Relaxed structures from a DFT study of Fe on Al's site in AlAs (F-43m)

They can include metastable forms and reference structures, such as a clean host or a free molecule. Learned potentials proposed many of the starting structures, and made any amorphous part.

A periodic cell (Al127As128Fe, charge -1, net moment 4 μB), relaxed in DD-r2SCAN (12.1% exact exchange):
256
Lattice="-11.335 11.335 11.335 11.335 -11.335 11.335 11.335 11.335 -11.335" pbc="T T T"
Al 11.361 8.518 -8.518
As 7.085 7.087 -7.087
As 12.75 7.081 -7.081
As 9.918 9.921 -7.096
Al 5.67 5.671 -5.67
Al 11.338 5.668 -5.668
Al 8.508 8.509 -5.678
Al 5.661 11.338 -5.663
Al 8.497 14.17 -5.672
As 7.087 4.253 -4.253
As 4.251 7.086 -4.251
As 9.918 7.087 -4.254
As 7.085 9.918 -4.253
As 12.751 4.249 -4.248
As 4.244 12.753 -4.245
Al 5.667 2.837 -2.836
Al 11.335 2.833 -2.832
Al 17.008 2.827 -2.827
Al 2.837 5.663 -2.835
Al 8.503 5.671 -2.836
Al 14.169 5.666 -2.833
Al 5.669 8.502 -2.836
Al 11.336 8.503 -2.838
Al 2.83 11.335 -2.83
Al 8.501 11.337 -2.838
Al 5.664 14.171 -2.832
Al 2.826 17.013 -2.825
As 1.435 1.42 -1.419
As 7.082 1.417 -1.416
As 12.752 1.416 -1.416
As 18.424 1.417 -1.416
As 4.263 4.261 -1.416
As 9.917 4.251 -1.417
As 15.585 4.251 -1.417
As 1.416 7.079 -1.416
As 7.09 7.09 -1.417
As 12.75 7.086 -1.418
As 4.25 9.917 -1.416
As 9.919 9.92 -1.419
As 1.415 12.754 -1.414
As 7.084 12.752 -1.418
As 4.249 15.588 -1.417
As 1.416 18.432 -1.414
Fe -0.001 0 0
Al 5.656 0 0
Al 11.334 0 0
Al 17.012 0 0
Al 2.83 2.826 -0.026
Al 8.498 2.833 -0.001
Al 14.171 2.833 0.002
Al 19.839 2.826 0.027
Al -0.001 5.653 0
Al 5.673 5.672 -0.002
Al 11.334 5.669 0
Al 2.833 8.496 -0.001
Al 8.504 8.505 0
Al -0.001 11.335 0
Al 5.667 11.335 0
Al 2.833 14.174 0.002
Al -0.001 17.017 0
As 1.435 -1.42 1.42
As 7.082 -1.417 1.417
As 12.752 -1.416 1.417
As 18.424 -1.417 1.417
As 4.245 1.417 1.417
As 9.917 1.416 1.417
As 15.587 1.417 1.417
As 21.234 1.42 1.42
As 1.416 4.238 1.415
As 7.084 4.251 1.418
As 12.751 4.251 1.418
As 18.405 4.261 1.417
As -1.418 7.079 1.417
As 4.249 7.082 1.417
As 9.918 7.086 1.419
As 1.415 9.916 1.415
As 7.084 9.918 1.418
As -1.416 12.754 1.415
As 4.25 12.753 1.417
As 1.416 15.591 1.417
As -1.417 18.432 1.415
Al 5.667 -2.837 2.837
Al 11.335 -2.833 2.833
Al 17.008 -2.827 2.828
Al 2.83 -0.026 2.826
Al 8.498 -0.001 2.834
Al 14.171 0.002 2.834
Al 19.839 0.026 2.826
Al -0.027 2.817 2.817
Al 5.661 2.827 2.828
Al 11.334 2.833 2.833
Al 17.002 2.837 2.837
Al -2.838 5.663 2.836
Al 2.826 5.657 2.826
Al 8.499 5.666 2.834
Al 14.166 5.671 2.837
Al -0.002 8.496 2.832
Al 5.664 8.499 2.833
Al 11.333 8.503 2.839
Al -2.831 11.335 2.831
Al 2.83 11.335 2.831
Al 8.501 11.333 2.839
Al 0.001 14.174 2.832
Al 5.669 14.168 2.837
Al -2.827 17.013 2.826
Al 2.837 17.007 2.836
As 12.751 -4.249 4.249
As 1.416 1.414 4.239
As 4.248 4.248 4.248
As 9.918 4.249 4.249
As 1.416 7.081 4.249
As 7.082 7.083 4.25
As -1.417 9.917 4.25
As 4.244 9.917 4.246
As -4.245 12.752 4.246
As 1.416 12.753 4.25
As -1.417 15.589 4.249
As 7.087 -4.253 4.254
As 4.263 -1.416 4.261
As 9.917 -1.417 4.252
As 15.585 -1.417 4.251
As 7.084 1.417 4.251
As 12.751 1.417 4.252
As 18.405 1.416 4.261
As -1.416 4.254 4.254
As 15.581 4.253 4.254
As -4.253 7.086 4.252
As 12.751 7.087 4.254
As 9.917 9.919 4.256
As 7.085 12.752 4.254
As 4.251 15.584 4.252
Al 5.67 -5.671 5.671
Al 11.338 -5.668 5.668
Al 2.837 -2.835 5.663
Al 8.503 -2.837 5.671
Al 14.169 -2.833 5.667
Al -0.001 0 5.653
Al 5.673 -0.003 5.672
Al 11.334 0 5.669
Al 2.826 2.826 5.657
Al 8.499 2.833 5.667
Al 14.166 2.837 5.671
Al -5.672 5.671 5.671
Al -0.004 5.667 5.667
Al 5.663 5.664 5.665
Al 11.331 5.668 5.668
Al -2.835 8.502 5.669
Al 2.831 8.498 5.665
Al 8.497 8.5 5.672
Al -5.662 11.338 5.664
Al -0.001 11.335 5.667
Al 5.661 11.332 5.664
Al -2.832 14.172 5.665
Al 2.834 14.168 5.669
As 7.085 -7.087 7.088
As 12.75 -7.081 7.082
As 4.251 -4.252 7.086
As 9.918 -4.254 7.087
As 1.416 -1.416 7.079
As 7.09 -1.418 7.09
As 12.75 -1.418 7.086
As -1.418 1.416 7.079
As 4.249 1.417 7.082
As 9.918 1.418 7.086
As 1.416 4.248 7.081
As 7.082 4.249 7.084
As -4.253 4.252 7.086
As 12.751 4.254 7.087
As -7.087 7.087 7.088
As -1.417 7.086 7.087
As 4.246 7.082 7.082
As 9.918 7.081 7.082
As -4.251 9.918 7.085
As 1.416 9.918 7.084
As 7.07 9.919 7.075
As 9.918 12.749 7.097
As -7.072 12.751 7.075
As -1.418 12.752 7.084
As 4.25 12.752 7.085
Al 11.361 -8.518 8.519
Al 8.508 -5.678 8.51
Al 5.669 -2.836 8.503
Al 11.336 -2.839 8.504
Al 2.833 -0.002 8.497
Al 8.504 0 8.505
Al -0.002 2.832 8.497
Al 5.664 2.833 8.499
Al 11.333 2.839 8.504
Al -2.836 5.669 8.502
Al 2.831 5.664 8.499
Al 8.497 5.672 8.5
Al -5.674 8.508 8.508
Al -0.001 8.502 8.503
Al 5.667 8.498 8.499
Al 11.308 8.518 8.519
Al -2.837 11.336 8.502
Al 2.836 11.334 8.502
Al 8.504 11.309 8.51
Al -8.505 11.361 8.51
As 9.918 -7.097 9.921
As 7.085 -4.253 9.918
As 4.25 -1.417 9.917
As 9.919 -1.419 9.921
As 1.415 1.415 9.916
As 7.084 1.418 9.919
As -1.417 4.249 9.917
As 4.244 4.245 9.918
As 9.917 4.256 9.919
As -4.251 7.084 9.918
As 1.416 7.084 9.918
As 7.07 7.074 9.919
As -7.09 9.918 9.919
As -1.418 9.919 9.919
As 4.252 9.918 9.919
As 9.899 9.915 9.916
Al 5.661 -5.663 11.338
Al 2.83 -2.83 11.336
Al 8.501 -2.839 11.337
Al -0.001 0 11.335
Al 5.667 0 11.335
Al -2.831 2.83 11.336
Al 2.83 2.83 11.335
Al 8.501 2.839 11.334
Al -5.662 5.663 11.338
Al -0.001 5.666 11.335
Al 5.661 5.663 11.333
Al -2.837 8.502 11.337
Al 2.836 8.502 11.334
Al 8.504 8.509 11.309
Al -8.505 8.509 11.362
As 4.244 -4.245 12.753
As 1.415 -1.415 12.755
As 7.084 -1.418 12.752
As -1.416 1.415 12.755
As 4.25 1.417 12.753
As -4.245 4.245 12.753
As 1.416 4.249 12.754
As 7.085 4.253 12.752
As -7.072 7.074 12.752
As -1.418 7.084 12.753
As 4.25 7.084 12.753
Al 5.664 -2.833 14.172
Al 2.833 0.002 14.174
Al 0.001 2.832 14.174
Al 5.669 2.836 14.168
Al -2.832 5.664 14.172
Al 2.834 5.669 14.169
As 4.249 -1.417 15.589
As 1.416 1.416 15.591
As -1.417 4.248 15.589
As 4.251 4.252 15.585
Al 2.826 -2.826 17.014
Al -0.001 0 17.018
Al -2.827 2.826 17.014
Al 2.837 2.835 17.007
As 1.416 -1.414 18.432

A periodic cell (Al127As128Fe, net moment 5 μB), relaxed in r2SCAN:
256
Lattice="-11.3574 11.3574 11.3574 11.3574 -11.3574 11.3574 11.3574 11.3574 -11.3574" pbc="T T T"
Al 11.358 8.521 -8.521
Al 8.52 11.358 -8.521
As 7.098 7.099 -7.098
As 12.776 7.099 -7.099
As 9.938 9.938 -7.099
As 7.098 12.777 -7.099
Al 5.678 5.679 -5.679
Al 11.356 5.679 -5.679
Al 8.518 8.519 -5.679
Al 5.678 11.356 -5.679
As 7.097 4.259 -4.259
As 12.776 4.259 -4.259
As 4.258 7.098 -4.259
As 9.937 7.099 -4.259
As 7.098 9.937 -4.259
As 4.259 12.777 -4.259
Al 5.678 2.839 -2.839
Al 11.357 2.839 -2.839
Al 17.036 2.839 -2.839
Al 2.838 5.678 -2.839
Al 8.517 5.679 -2.839
Al 14.196 5.679 -2.839
Al 5.678 8.518 -2.839
Al 11.357 8.518 -2.839
Al 2.839 11.357 -2.839
Al 8.517 11.358 -2.839
Al 5.678 14.197 -2.839
Al 2.838 17.037 -2.839
As 1.409 1.409 -1.409
As 7.098 1.42 -1.419
As 12.777 1.42 -1.42
As 18.456 1.419 -1.419
As 4.258 4.259 -1.419
As 9.937 4.259 -1.42
As 15.616 4.259 -1.42
As 1.419 7.098 -1.419
As 7.097 7.098 -1.419
As 12.777 7.098 -1.419
As 4.259 9.938 -1.42
As 9.937 9.938 -1.419
As 1.419 12.777 -1.42
As 7.098 12.777 -1.419
As 4.258 15.617 -1.42
As 1.418 18.457 -1.419
Fe -0.001 0 0
Al 5.678 0 0
Al 11.357 0 0
Al 17.036 0 0
Al 2.836 2.836 -0.001
Al 8.517 2.839 0
Al 14.196 2.839 0
Al -0.001 5.678 0
Al 5.678 5.679 0.001
Al 11.357 5.679 0
Al 2.839 8.518 0
Al 8.517 8.518 0
Al -0.001 11.357 0
Al 5.678 11.357 0
Al 2.839 14.197 0
Al -0.001 17.036 0
As 1.409 -1.409 1.41
As 7.098 -1.42 1.42
As 12.777 -1.42 1.42
As 18.456 -1.419 1.419
As -1.41 1.409 1.41
As 4.258 1.419 1.419
As 9.937 1.42 1.42
As 15.616 1.42 1.42
As 1.418 4.258 1.419
As 7.098 4.259 1.42
As 12.776 4.259 1.42
As -1.42 7.098 1.42
As 4.258 7.098 1.42
As 9.937 7.098 1.42
As 1.419 9.938 1.42
As 7.098 9.938 1.42
As -1.42 12.777 1.42
As 4.259 12.777 1.42
As 1.419 15.616 1.42
As -1.42 18.457 1.419
Al 5.678 -2.839 2.839
Al 11.357 -2.839 2.84
Al 17.036 -2.839 2.839
Al 2.836 -0.001 2.837
Al 8.517 0 2.84
Al 14.196 0 2.84
Al -0.001 2.836 2.837
Al 5.677 2.839 2.839
Al 11.357 2.839 2.84
Al 17.036 2.839 2.839
Al -2.84 5.678 2.839
Al 2.838 5.678 2.839
Al 8.517 5.679 2.84
Al 14.196 5.679 2.84
Al -0.001 8.518 2.84
Al 5.678 8.518 2.84
Al 11.357 8.518 2.84
Al -2.84 11.357 2.84
Al 2.839 11.358 2.84
Al 8.517 11.357 2.84
Al 0 14.197 2.84
Al 5.678 14.197 2.84
Al -2.839 17.037 2.839
Al 2.838 17.037 2.839
As 7.097 -4.259 4.259
As 12.776 -4.259 4.26
As 4.258 -1.419 4.259
As 9.937 -1.42 4.259
As 15.616 -1.42 4.259
As 1.418 1.419 4.258
As 7.098 1.42 4.259
As 12.776 1.42 4.259
As -1.42 4.259 4.259
As 4.258 4.259 4.259
As 9.937 4.259 4.26
As 15.616 4.259 4.259
As -4.259 7.098 4.259
As 1.419 7.098 4.259
As 7.098 7.098 4.26
As 12.777 7.099 4.259
As -1.42 9.938 4.259
As 4.259 9.938 4.26
As 9.937 9.938 4.259
As -4.26 12.777 4.26
As 1.419 12.777 4.259
As 7.098 12.777 4.259
As -1.421 15.616 4.259
As 4.258 15.617 4.259
Al 5.678 -5.679 5.679
Al 11.356 -5.679 5.679
Al 2.838 -2.839 5.678
Al 8.517 -2.839 5.679
Al 14.196 -2.84 5.679
Al -0.001 0 5.679
Al 5.678 0.001 5.679
Al 11.357 0 5.679
Al -2.84 2.839 5.678
Al 2.838 2.839 5.678
Al 8.517 2.84 5.679
Al 14.196 2.839 5.679
Al -5.679 5.679 5.679
Al 0 5.678 5.679
Al 5.678 5.679 5.679
Al 11.358 5.679 5.679
Al -2.84 8.518 5.679
Al 2.839 8.518 5.679
Al 8.518 8.518 5.679
Al -5.68 11.356 5.679
Al -0.001 11.357 5.679
Al 5.678 11.358 5.679
Al -2.84 14.197 5.679
Al 2.839 14.197 5.679
As 7.098 -7.099 7.099
As 12.776 -7.099 7.099
As 4.258 -4.259 7.098
As 9.937 -4.259 7.099
As 1.419 -1.42 7.099
As 7.097 -1.42 7.098
As 12.777 -1.42 7.098
As -1.42 1.42 7.099
As 4.258 1.42 7.099
As 9.937 1.42 7.098
As -4.259 4.259 7.098
As 1.419 4.259 7.098
As 7.098 4.259 7.099
As 12.777 4.259 7.099
As -7.099 7.099 7.099
As -1.42 7.098 7.098
As 4.259 7.098 7.099
As 9.937 7.099 7.099
As -4.26 9.937 7.099
As 1.419 9.938 7.098
As 7.098 9.938 7.099
As -7.099 12.777 7.099
As -1.42 12.777 7.098
As 4.258 12.777 7.099
Al 11.358 -8.521 8.521
Al 8.518 -5.679 8.519
Al 5.678 -2.839 8.518
Al 11.357 -2.839 8.518
Al 2.839 0 8.518
Al 8.517 0 8.518
Al -0.001 2.839 8.518
Al 5.678 2.84 8.518
Al 11.357 2.839 8.518
Al -2.84 5.679 8.518
Al 2.839 5.679 8.518
Al 8.518 5.679 8.519
Al -5.68 8.519 8.519
Al 0 8.518 8.518
Al 5.679 8.518 8.519
Al 11.356 8.521 8.521
Al -8.522 11.358 8.521
Al -2.84 11.358 8.518
Al 2.839 11.357 8.518
Al 8.52 11.357 8.521
As 9.938 -7.099 9.939
As 7.098 -4.259 9.938
As 4.259 -1.42 9.938
As 9.937 -1.42 9.938
As 1.419 1.42 9.938
As 7.098 1.42 9.938
As -1.42 4.259 9.938
As 4.259 4.259 9.938
As 9.937 4.259 9.938
As -4.26 7.099 9.938
As 1.419 7.098 9.938
As 7.098 7.099 9.938
As -7.1 9.938 9.939
As -1.42 9.938 9.938
As 4.258 9.938 9.938
As 9.947 9.948 9.948
Al 8.521 -8.521 11.358
Al 5.678 -5.679 11.357
Al 2.839 -2.839 11.357
Al 8.517 -2.839 11.358
Al -0.001 0 11.358
Al 5.678 0 11.358
Al -2.84 2.839 11.357
Al 2.839 2.839 11.358
Al 8.517 2.839 11.357
Al -5.679 5.679 11.357
Al -0.001 5.679 11.358
Al 5.678 5.679 11.359
Al -8.522 8.521 11.358
Al -2.84 8.518 11.358
Al 2.839 8.518 11.357
Al 8.52 8.521 11.357
As 7.098 -7.099 12.777
As 4.259 -4.259 12.777
As 1.419 -1.42 12.777
As 7.098 -1.42 12.777
As -1.42 1.42 12.777
As 4.258 1.42 12.777
As -4.26 4.259 12.777
As 1.419 4.259 12.777
As 7.098 4.259 12.778
As -7.099 7.099 12.777
As -1.42 7.098 12.777
As 4.258 7.099 12.778
Al 5.678 -2.84 14.197
Al 2.839 0 14.197
Al 0 2.839 14.197
Al 5.678 2.839 14.197
Al -2.84 5.679 14.197
Al 2.839 5.679 14.197
As 4.258 -1.42 15.617
As 1.419 1.42 15.617
As -1.421 4.259 15.617
As 4.258 4.259 15.617
Al 2.838 -2.839 17.037
Al -0.001 0 17.037
Al -2.839 2.839 17.037
Al 2.838 2.839 17.037
As 1.418 -1.419 18.457
As -1.42 1.419 18.457

A periodic cell (Al127As128Fe, charge -1, net moment 4 μB), relaxed in r2SCAN:
256
Lattice="-11.3574 11.3574 11.3574 11.3574 -11.3574 11.3574 11.3574 11.3574 -11.3574" pbc="T T T"
Al 8.539 11.383 -8.539
As 7.101 7.1 -7.101
As 9.94 9.939 -7.111
As 7.098 12.776 -7.098
Al 5.681 5.682 -5.682
Al 11.36 5.674 -5.675
Al 8.526 8.526 -5.69
Al 14.197 8.515 -5.684
Al 5.681 11.361 -5.681
As 7.098 4.26 -4.26
As 12.777 4.254 -4.254
As 4.261 7.102 -4.261
As 9.937 7.099 -4.262
As 7.1 9.938 -4.262
As 4.258 12.776 -4.258
Al 5.673 2.843 -2.84
Al 11.357 2.837 -2.836
Al 17.047 2.832 -2.831
Al 2.841 5.679 -2.842
Al 8.518 5.681 -2.842
Al 14.199 5.676 -2.838
Al 5.681 8.521 -2.842
Al 11.358 8.518 -2.844
Al 2.838 11.358 -2.839
Al 8.52 11.359 -2.844
Al 5.677 14.198 -2.839
Al 2.832 17.042 -2.832
As 1.408 1.426 -1.408
As 7.092 1.42 -1.418
As 12.779 1.418 -1.417
As 18.468 1.419 -1.416
As 4.266 4.27 -1.418
As 9.936 4.259 -1.419
As 15.619 4.258 -1.419
As 1.419 7.097 -1.419
As 7.102 7.104 -1.42
As 12.776 7.098 -1.42
As 4.259 9.938 -1.42
As 9.939 9.939 -1.422
As 1.419 12.778 -1.419
As 7.099 12.776 -1.42
As 4.258 15.616 -1.42
As 1.419 18.461 -1.419
Fe -0.001 0 0
Al 5.663 0 0
Al 11.357 0 0
Al 17.05 0 0
Al 2.827 2.833 -0.026
Al 8.512 2.839 -0.001
Al 14.201 2.839 0.002
Al -0.001 5.669 0
Al 5.681 5.684 -0.002
Al 11.357 5.679 0
Al 2.838 8.516 -0.001
Al 8.521 8.521 0
Al -0.001 11.357 0
Al 5.679 11.357 0
Al 2.838 14.199 0.002
Al -0.001 17.046 0
Al 5.681 17.031 0.003
Al 2.827 19.882 0.027
As 7.092 -1.42 1.419
As 12.779 -1.418 1.418
As 18.468 -1.419 1.417
As -1.41 1.426 1.409
As 4.245 1.419 1.417
As 9.935 1.418 1.418
As 15.621 1.42 1.419
As 1.419 4.254 1.42
As 7.094 4.258 1.42
As 12.778 4.259 1.42
As -1.42 7.097 1.42
As 4.258 7.099 1.421
As 9.937 7.098 1.421
As 1.419 9.937 1.42
As 7.099 9.938 1.421
As -1.42 12.778 1.42
As 4.259 12.777 1.421
As 1.419 15.618 1.42
As 4.266 18.445 1.419
As -1.42 18.461 1.42
As 1.408 21.289 1.409
Al 5.673 -2.843 2.841
Al 11.357 -2.836 2.837
Al 17.047 -2.832 2.832
Al 2.817 -0.026 2.818
Al 8.512 -0.002 2.838
Al 14.201 0.002 2.838
Al -0.027 2.833 2.828
Al 5.667 2.832 2.832
Al 11.356 2.837 2.837
Al 17.041 2.843 2.841
Al -2.843 5.679 2.843
Al 2.832 5.673 2.833
Al 8.515 5.676 2.839
Al 14.195 5.681 2.843
Al -0.002 8.516 2.84
Al 5.677 8.517 2.84
Al 11.355 8.518 2.845
Al -2.84 11.358 2.839
Al 2.838 11.357 2.839
Al 8.52 11.356 2.845
Al 0.001 14.199 2.84
Al 5.681 14.194 2.843
Al -2.833 17.042 2.833
Al 2.842 17.036 2.843
Al 0.025 19.882 2.828
As 1.416 1.419 4.246
As 7.098 -4.26 4.26
As 12.777 -4.254 4.255
As 4.258 -1.418 4.259
As 9.936 -1.419 4.258
As 15.619 -1.419 4.257
As 7.094 1.419 4.257
As 12.778 1.419 4.258
As -1.419 4.27 4.267
As 4.255 4.257 4.257
As 9.936 4.254 4.255
As 15.615 4.26 4.26
As -4.262 7.102 4.262
As 1.42 7.099 4.259
As 7.097 7.097 4.259
As 12.776 7.099 4.263
As -1.421 9.938 4.26
As 4.258 9.938 4.259
As 9.938 9.938 4.265
As -4.259 12.776 4.259
As 1.419 12.777 4.26
As 7.1 12.776 4.263
As -1.421 15.616 4.259
As 4.261 15.613 4.262
As 1.418 18.444 4.267
Al 5.681 -5.682 5.683
Al 11.36 -5.674 5.676
Al 8.518 -2.84 5.68
Al 14.199 -2.837 5.676
Al -0.001 0 5.664
Al 5.675 -0.004 5.677
Al 11.357 0 5.678
Al -2.841 2.843 5.674
Al 2.831 2.832 5.668
Al 8.514 2.837 5.676
Al 14.196 2.841 5.68
Al -5.683 5.682 5.683
Al -0.003 5.684 5.682
Al 5.675 5.675 5.676
Al 11.354 5.674 5.676
Al -2.843 8.521 5.683
Al 2.839 8.517 5.678
Al 8.516 8.515 5.684
Al -5.682 11.361 5.682
Al -0.001 11.357 5.68
Al 5.681 11.354 5.682
Al -2.84 14.198 5.678
Al 2.842 14.194 5.683
As 7.101 -7.1 7.102
As 12.775 -7.087 7.091
As 4.259 -4.26 7.099
As 9.936 -4.259 7.099
As 1.418 -1.42 7.093
As 7.098 -1.419 7.099
As 12.777 -1.42 7.098
As -1.419 1.42 7.093
As 4.256 1.419 7.095
As 9.937 1.42 7.098
As -4.261 4.26 7.099
As 1.419 4.258 7.096
As 7.095 4.256 7.096
As 12.777 4.259 7.099
As -7.102 7.1 7.102
As -1.421 7.104 7.104
As 4.258 7.097 7.098
As 9.938 7.087 7.091
As -4.263 9.938 7.102
As 1.42 9.938 7.1
As 7.098 9.939 7.099
As 12.773 9.939 7.112
As -7.099 12.776 7.099
As -1.422 12.776 7.1
As 4.262 12.776 7.102
Al 11.383 -8.524 8.53
Al 8.524 -5.685 8.525
Al 5.679 -2.841 8.519
Al 11.358 -2.842 8.519
Al 2.836 -0.002 8.513
Al 8.518 -0.001 8.519
Al -0.002 2.839 8.514
Al 5.675 2.837 8.515
Al 11.355 2.842 8.519
Al -2.843 5.681 8.52
Al 2.838 5.676 8.516
Al 8.515 5.679 8.516
Al -5.691 8.526 8.527
Al -0.001 8.521 8.522
Al 5.683 8.515 8.518
Al 11.331 8.524 8.53
Al 8.539 11.332 8.54
Al -8.54 11.383 8.54
Al -2.845 11.359 8.521
Al 2.844 11.356 8.521
As 9.937 -7.103 9.938
As 7.098 -4.259 9.937
As 4.257 -1.419 9.937
As 9.937 -1.42 9.939
As 1.417 1.418 9.936
As 7.097 1.42 9.938
As -1.42 4.259 9.937
As 4.254 4.254 9.937
As 9.937 4.261 9.938
As -4.263 7.099 9.938
As 1.42 7.098 9.938
As 7.09 7.087 9.939
As -7.112 9.939 9.941
As -1.423 9.939 9.94
As 4.264 9.938 9.939
As 9.948 9.931 9.949
Al 8.529 8.524 11.332
Al 8.529 -8.524 11.384
Al 5.675 -5.674 11.361
Al 2.835 -2.836 11.358
Al 8.518 -2.842 11.359
Al -0.001 0 11.358
Al 5.677 0 11.358
Al -2.837 2.837 11.358
Al 2.835 2.837 11.357
Al 8.518 2.842 11.356
Al -0.001 5.679 11.358
Al 5.675 5.674 11.355
Al -2.845 8.519 11.359
Al 2.844 8.518 11.356
As 7.09 -7.087 12.777
As 4.254 -4.254 12.778
As 1.417 -1.418 12.78
As 7.097 -1.42 12.778
As -1.418 1.418 12.78
As 4.257 1.419 12.779
As -4.255 4.254 12.778
As 1.419 4.259 12.779
As 7.098 4.259 12.778
As -1.421 7.098 12.777
As 4.262 7.099 12.778
Al 5.675 -2.837 14.2
Al 2.836 0.002 14.202
Al 0.001 2.839 14.202
Al 5.679 2.841 14.197
Al -2.839 5.676 14.2
Al 2.841 5.681 14.196
As 4.256 -1.419 15.621
As 1.418 1.42 15.622
As -1.42 4.258 15.62
As 4.259 4.26 15.616
Al 2.831 -2.832 17.048
Al -2.832 2.832 17.048
Al 2.84 2.843 17.042
Al -0.001 0 17.052
As -1.417 1.419 18.469
